DFT results

Compound  Theory  Remark  Nearest-neighbor W distance at the saddle point of the minimum-barrier hop [Å]  Perpendicular height at the transition state for the most favourable hop, referenced to the clean surface's highest atom [Å]  net Bader charge at the saddle point of the lowest-energy hopping path [e]  Adatom spin moment magnitude (Hirshfeld) at the lowest-barrier hopping saddle point [μ_B]
a single Cu adatom on W(110) with Bi in a quarter of its top layer  r²SCAN+rVV10  the added element's arrangement is assumed  2.42  1.26  -0.07  0.00